{"compound": "GaAs(110) whose top Ga and As atoms carry one OH and one H respectively", "system": "etch step *AsH + HBr(g) → Br (on 1 Ga) + *AsH-H (HBr splitting its H-Br bond), periodic surface cell, 1.35 nm² in area", "method": "r2SCAN+rVV10", "remark": "the surface is metastable, as it has a lower form", "d_As-H (new bond, product) [angstrom]": 1.50}